Simulation summary

1. Zn2(AsO4)(OH) [P-1]: GGA-PBE computed band gap Eg 2.5 eV